Compound & Case & Functional & Remark & Result \\
\hline
VSe2 (vanadium selenide) & Nb substitutional on vanadium (Nb_{V}) in a sheet, 8.33% Nb-doped, at an in-plane biaxial strain of +1.5% & PBEsol & not the ground state & density of states N(E) averaged over approximately E_F ± 0.4 eV 0.587 states/eV per atom; spin polarisation of the electronic states near the Fermi level -1.64 % \\
Mo & thin (111)-oriented layer, thickness ≈ 10 Å, W substituted for the outermost Mo & PBE & - & density of states N(E) averaged over approximately E_F ± 0.2 eV 0.688 states/eV per atom \\